[PBEsol] K₂TaNbO₆ (P4/mmm, #123): calculated smallest direct gap = 1.951 eV
[Tersoff (force field)] Si₃C₅, sheet, biaxially strained in plane by -0.8%: energy relative to the unstrained cell = 2.901 meV/atom, mean in-plane stress, positive in tension = -3.061 N/m